Calculations on a silver dopant on a cadmium site (AgCd) in orthorhombic MgCdZn₂O₄ (Amm2) (on 1 of 4 sublattice sites) with GGA-PBEsol yield a net spin magnetisation per cell of 1 μ_B and a maximum local spin moment of 0.288 μ_B.

With PBE+D3(BJ), we obtain for a silicon dopant on an aluminum site (SiAl) (site 3 of 3) in rhombohedral Al₇Te₁₀ (R32) (on 1 of 14 sublattice sites) (remark: doubtful: the moment doesn't fit the electron count, so bands are partly filled on this k-mesh) a net spin magnetisation per cell of 0.817 μ_B and a maximum local spin moment of 0.119 μ_B.

Calculations on a neutral nitrogen vacancy (VN) (next to 1 Ge and 3 Mg) in trigonal MgGeN₂ (P3m1) (36-atom supercell, -2.25% in-plane biaxial strain, (0001)-oriented in the ordered crystal's frame) with LDA (remark: doubtful) yield a net spin magnetisation per cell of 0.107 μ_B and a maximum local spin moment of 0.014 μ_B.

Calculations on O substituting for N (site 4 of 8) in Ge3Si3N8 (Pm) (12.5% O) with GGA-PBE yield a net spin magnetisation per cell of 1 μ_B and a maximum local spin moment of 0.146 μ_B.

Calculations on a zinc dopant on a gallium site (ZnGa) (site 1 of 3) in rhombohedral ordered Ga₁.₅Al₀.₅O₃ (R3) (on 1 of 12 sublattice sites) with GGA-PBE yield a net spin magnetisation per cell of 1 μ_B and a maximum local spin moment of 0.095 μ_B.

Calculations on a neutral oxygen vacancy (VO) (next to 2 Ti) in orthorhombic perovskite BaTiO₃ (periodic cell with 30 atoms) with GGA-PBEsol (remark: doubtful) yield a net spin magnetisation per cell of 0.389 μ_B and a maximum local spin moment of 0.077 μ_B.

With r²SCAN, we obtain for a neutral aluminum vacancy (VAl) (site 1 of 4) in monoclinic InGaAl₄N₆ (Cm) (periodic cell with 24 atoms) a net spin magnetisation per cell of 3 μ_B and a maximum local spin moment of 0.535 μ_B.

Calculations on a neutral titanium vacancy (VTi) (site 1 of 3) in orthorhombic Ba₂SrTi₃O₉ (Amm2) (periodic cell with 30 atoms) with GGA-PBEsol yield a net spin magnetisation per cell of 3.998 μ_B and a maximum local spin moment of 0.370 μ_B.

Calculations on a nitrogen dopant on an oxygen site (NO) (site 4 of 4) in orthorhombic ordered Mg₀.₇₅Zn₀.₂₅O (Pmm2) (on 1 of 16 sublattice sites) with PW91 (remark: doubtful: the moment doesn't fit the electron count, so bands are partly filled on this k-mesh) yield a net spin magnetisation per cell of 0.732 μ_B and a maximum local spin moment of 0.299 μ_B.

With GGA-PBEsol, we obtain for a neutral sulfur antisite on the tungsten site (SW) in a sheet of WSSe (periodic cell with 36 atoms) (remark: doubtful) a net spin magnetisation per cell of 0.500 μ_B and a maximum local spin moment of 0.066 μ_B.

With GGA-PBEsol, we obtain for a neutral silicon vacancy (VSi) (site 3 of 4) in triclinic SiO₂ (P1) (periodic cell with 24 atoms) a net spin magnetisation per cell of 2 μ_B and a maximum local spin moment of 0.609 μ_B.

With PBEsol+D3(BJ), we obtain for a bismuth dopant on a tin site (BiSn) in monoclinic Mg₂SnSiN₄ (C2) (on 1 of 4 sublattice sites) a net spin magnetisation per cell of 0.945 μ_B and a maximum local spin moment of 0.254 μ_B.

Calculations on an arsenic dopant on a selenium site (AsSe) in 2H-WSe₂ (doped at 1 in 16, biaxially strained by +4.5% in the (0001) plane) with LDA (remark: doubtful) yield a net spin magnetisation per cell of 0.000 μ_B and a maximum local spin moment of 0.000 μ_B.

With HSE03, we obtain for a carbon dopant on a nitrogen site (CN) (site 1 of 3) in rhombohedral YSc₄N₅ (R-3m) (on 1 of 15 sublattice sites) (remark: doubtful) a net spin magnetisation per cell of 0.000 μ_B and a maximum local spin moment of 0.000 μ_B.

Calculations on a lanthanum dopant on a zirconium site (LaZr) in hexagonal Mg₂Zr₃O₈ (P6₃mc) (on 1 of 6 sublattice sites) with GGA-PBE yield a net spin magnetisation per cell of 0.999 μ_B and a maximum local spin moment of 0.358 μ_B.

With r²SCAN, we obtain for a neutral native vanadium interstitial in tetragonal scheelite BiVO₄ (I4₁/a) (periodic cell with 24 atoms) a net spin magnetisation per cell of 3 μ_B and a maximum local spin moment of 1.445 μ_B.

With r²SCAN, we obtain for an antimony dopant on a cadmium site (SbCd) (site 3 of 4) in rhombohedral Cd₆SSe₅ (R3) (on 1 of 12 sublattice sites) (remark: doubtful: the moment doesn't fit the electron count, so bands are partly filled on this k-mesh) a net spin magnetisation per cell of 0.778 μ_B and a maximum local spin moment of 0.195 μ_B.

With PBE0, we obtain for an iodine dopant on a tellurium site (ITe) in cubic ordered Mg₀.₇₅Zn₀.₂₅Te (P-43m) (on 1 of 16 sublattice sites) (remark: doubtful) a net spin magnetisation per cell of 1 μ_B.

With LDA, we obtain for Cd substituting for Al (site 2 of 4) in Al4Se3S (P3m1) (under +3% of biaxial strain in the (0001) plane, 1 in 16) (remark: doubtful) a net spin magnetisation per cell of 0.430 μ_B and a maximum local spin moment of 0.097 μ_B.

With mBJ, we obtain for a silicon dopant on a nitrogen site (SiN) (site 2 of 3) in trigonal GaAl₅N₆ (P31m) (on 1 of 18 sublattice sites) a net spin magnetisation per cell of 1 μ_B and a maximum local spin moment of 0.251 μ_B.

With rev-vdW-DF2, we obtain for a carbon dopant on a nitrogen site (CN) (site 4 of 4) in monoclinic InB₅N₆ (Cm) (x_C = 16.7%) a net spin magnetisation per cell of 0.980 μ_B and a maximum local spin moment of 0.318 μ_B.

Calculations on a cadmium dopant on a sodium site (CdNa) in monoclinic NaCrO₂ (C2/m) (on 1 of 8 sublattice sites) with GGA-PBE yield a net spin magnetisation per cell of 1.001 μ_B and a maximum local spin moment of 2.872 μ_B.

Calculations on a neutral lithium vacancy (VLi) in monoclinic Li₂Mn₃NbO₈ (C2/m) (periodic cell with 28 atoms) with GGA-PBE (remark: doubtful: the moment doesn't fit the electron count, so bands are partly filled on this k-mesh) yield a net spin magnetisation per cell of 6.657 μ_B and a maximum local spin moment of 3.517 μ_B.

With GGA-PBEsol, we obtain for a phosphorus dopant on an oxygen site (PO) (next to 1 Zr) in tetragonal Pb₂ZrTiO₆ (P4mm) (x_P = 8.33%) (remark: doubtful: the moment doesn't fit the electron count, so bands are partly filled on this k-mesh) a net spin magnetisation per cell of 0.747 μ_B and a maximum local spin moment of 0.233 μ_B.

Calculations on a tantalum dopant on a tungsten site (TaW) (site 1 of 2) in hexagonal ordered W₀.₇₅Mo₀.₂₅S₂ (P-6m2) (x_Ta = 16.7%) with PBE+D3(BJ) (remark: doubtful) yield a net spin magnetisation per cell of 0.160 μ_B and a maximum local spin moment of 0.088 μ_B.

With LDA, we obtain for a nitrogen dopant on a sulfur site (NS) in trigonal MoSTe (P-3m1) (-0.8% biaxial strain in the (0001) plane (indexed on the ordered cell), 1 in 8) (remark: doubtful) a net spin magnetisation per cell of 0.000 μ_B and a maximum local spin moment of 0.000 μ_B.

Calculations on a neutral magnesium vacancy (VMg) in cubic ordered Mg₀.₂₅Zn₀.₇₅O (Pm-3m) (periodic cell with 32 atoms) with optB86b-vdW (remark: doubtful: the moment doesn't fit the electron count, so bands are partly filled on this k-mesh) yield a net spin magnetisation per cell of 0.995 μ_B and a maximum local spin moment of 0.050 μ_B.

Calculations on a neutral nitrogen vacancy (VN) in tetragonal CdZnC₄N₄S₄ (I-4) (periodic cell with 28 atoms) with GGA-PBEsol yield a net spin magnetisation per cell of 0.999 μ_B and a maximum local spin moment of 0.336 μ_B.

Calculations on a neutral native scandium interstitial (Scᵢ) in trigonal ordered Sc₀.₅Al₀.₅N (P3m1) (periodic cell with 36 atoms) with LDA yield a net spin magnetisation per cell of 0.926 μ_B and a maximum local spin moment of 0.143 μ_B.

With GGA-PBE, we obtain for an iron dopant on a nickel site (FeNi) in rhombohedral NiO (R-3m) (on 1 of 14 sublattice sites) (remark: doubtful: the moment doesn't fit the electron count, so bands are partly filled on this k-mesh) a net spin magnetisation per cell of 2.388 μ_B and a maximum local spin moment of 3.389 μ_B.

With HSE, we obtain for an indium dopant on a zinc site (InZn) (site 3 of 3) in trigonal CdZnSSe (P3m1) (on 1 of 9 sublattice sites) (remark: doubtful) a net spin magnetisation per cell of 0.500 μ_B and a maximum local spin moment of 0.172 μ_B.

With PBEsol0, we obtain for a sulfur dopant on an arsenic site (SAs) (site 3 of 5) in monoclinic ordered AlP₀.₃₇₅As₀.₆₂₅ (Cm) (on 1 of 10 sublattice sites) (remark: doubtful) a net spin magnetisation per cell of 0.000 μ_B and a maximum local spin moment of 0.000 μ_B.